First-principles data

HSE predicts that V_O defect in the interface region of a-La$_{2}$O$_{3}$ on a-HfO$_{2}$ (site in the amorphous La$_{2}$O$_{3}$ film, 3.5 Å off interface 2, CN = 4 (La)) (remark: one site in one model; shallow levels aren't counted; a nearby site is lower; a lower state of another sort isn't counted; includes a wider rearrangement of the stack; a lower structure may be missing) has a stable charge state q at E$_{F}$ = E$_{V}$ (amorphous La$_{2}$O$_{3}$) of 2 e and a stable charge q with the Fermi energy at the amorphous La$_{2}$O$_{3}$ conduction-band edge of 0.00 e.